formula	space group	functional	cell volume per atom [Å3/atom]
Ta8Pb	I4/mmm	r2SCAN+rVV10	18.5